monoclinic ZrGe₃O₈ (C2/m) / MACE-MPA-0 (machine-learned potential) / formation energy from the elements: -2.14 eV atom⁻¹
hexagonal VGa₂ (P6₂22) / r2SCAN+rVV10 / formation energy from the elements: -0.05 eV atom⁻¹
KZrCl3 (P63/mmc) / TM / formation energy from the elements: -1.75 eV atom⁻¹
rhombohedral ScGeSbS₄ (R3m) / rev-vdW-DF2 / formation energy from the elements: -0.93 eV atom⁻¹
La3Rh4Ga4 (Immm) / DFT-PBEsol / formation energy from the elements: -0.75 eV atom⁻¹
trigonal AuNiF₆ (P3̄) / DFT-PBEsol / formation energy from the elements: -1.22 eV atom⁻¹
trigonal ScYAl₂O₆ (P3̄m1) / MACE-MPA-0 (machine-learned potential) / formation energy from the elements: -3.38 eV atom⁻¹
orthorhombic Sc₂NiC₄ (Ibam) / SevenNet-l3i5 (machine-learned potential) / formation energy from the elements: -0.40 eV atom⁻¹